crystal & space group & case & method & result \\
\hline
B1 HfN & - & S$_{N}$, site fraction 1/16 & GGA-PBEsol & a-axis length 4.552 Å; mean distance between the dopant and its 6 nearest neighbours 2.437 Å; ΔV/V (per-atom volumes) 3.002 % \\
Al4P2AsSb & R3m & Te substituting for Sb, 1 in 4 & GGA-PBE & a-axis length 4.060 Å; lattice constant c 39.69 Å; mean distance between the dopant and its 4 nearest neighbours 2.707 Å; ΔV/V (per-atom volumes) -0.307 % \\
PdFe & R$\bar{3}$m, no. 166 & - & GGA-PBE & a-axis length 2.716 Å; lattice constant c 13.05 Å \\
BaPbSn2O6 & Amm2 & - & GGA-PBE & a-axis length 8.322 Å; b 5.885 Å; lattice constant c 5.926 Å \\
SnIn$_2$ & - & (001)-oriented film, ~7 Å thick ({110} of the parent tetragonal lattice) & GGA-PBEsol & a-axis length 4.354 Å; b 4.922 Å; mean distance to the closest neighbouring atom 3.243 Å; distance between the outermost atomic planes 4.807 Å \\
In$_3$ZrCN$_3$ & Pm$\bar{3}$m, no. 221 & - & GGA-PBEsol & a-axis length 4.672 Å; calculated density 7.976 g/cm3; mean distance to the closest neighbouring atom 2.336 Å; average distance d$_{avg}$ from In to the 6 nearest atoms 2.336 Å; average distance d$_{avg}$ from Zr to the 6 nearest atoms 2.336 Å \\
BiSb3Se2Te4 & P1 & - & PBE+D3(BJ) & a-axis length 4.214 Å; b 7.311 Å; lattice constant c 10.11 Å \\
HgZnSSe & P3m1 & Al substituting for Zn, 1 in 9 & r²SCAN & a-axis length 4.095 Å; lattice constant c 6.794 Å; mean distance between the dopant and its 4 nearest neighbours 2.396 Å; ΔV/V (per-atom volumes) 1.227 % \\